Ni$_{3}$As$_{2}$S$_{2}$ (space group P$\bar{3}$m1) was studied in r2SCAN, where its atomic volume equals 15.2 Å^3/atom.
ScZrNi$_{2}$Pb$_{2}$ (space group P2$_{1}$/m) was studied in r2SCAN, where its atomic volume equals 18.8 Å^3/atom.
Within r²SCAN+rVV10, BeNiF$_{6}$ (space group R$\bar{3}$) is found to have an atomic volume of 9.0 Å^3/atom.
CeTc$_{2}$ (space group Fd$\bar{3}$m) was studied in PBE, where its atomic volume equals 18.7 Å^3/atom.